Calculated properties

| Crystal | Symmetry | Functional | Result |
|---|---|---|---|
| cubic AgIrTb4 | F-43m, no. 216 | r2SCAN, with independent particles | film's extinction coefficient k at 193 nm 1.69; film's refractive index n at 193 nm 1.27; thickness for an optical density of 3 at 193 nm 65 nm |
| BaIr2In5 | Immm | r2SCAN, with independent particles | film's extinction coefficient k at 193 nm 2.06; film's refractive index n at 193 nm 1.33 |
| tetragonal LiMg6Rh | I4/mmm, no. 139 | r2SCAN, with independent particles | film's extinction coefficient k at 193 nm 1.43; film's refractive index n at 193 nm 0.48 |
| rhombohedral thallium bismuth selenide | R-3m, no. 166 | r2SCAN+rVV10 with the gap of HSE06, with independent particles | film's extinction coefficient k at 193 nm 1.42; film's refractive index n at 193 nm 0.75 |
| LiPrIn2 | Cmcm | r2SCAN+rVV10, with independent particles | film's extinction coefficient k at 193 nm 1.91; film's refractive index n at 193 nm 0.81; thickness for an optical density of 3 at 193 nm 60 nm |
| monoclinic IrSbSe4 | P21/c, no. 14 | r2SCAN+rVV10 with the gap of HSE06, with independent particles | film's extinction coefficient k at 193 nm 1.91; film's refractive index n at 193 nm 1.40 |
| rhombohedral Ca3FeO6Rh | R-3c, no. 167 | r2SCAN with the gap of HSE06, with independent particles | film's extinction coefficient k at 193 nm 0.80; film's refractive index n at 193 nm 2.90 |
| inverse spinel nickel ferrite | Imma, no. 74 | r2SCAN+U with the gap of HSE06, with independent particles | film's extinction coefficient k at 193 nm 1.33; film's refractive index n at 193 nm 1.94 |